{"compound": "non-polar orthorhombic Hf₀.₅Zr₀.₅O₂ (space group Pbcn)", "system": "epitaxially strained to the (111) plane of the polar phase at +3% biaxial strain, in its own lowest-energy orientation, single Hf₁₆Zr₁₆O₆₄ SQS", "method": "r²SCAN+rVV10", "mean Bader charge of Hf [e]": 2.74, "mean Bader charge of Zr [e]": 2.70, "mean Bader charge of O [e]": -1.36}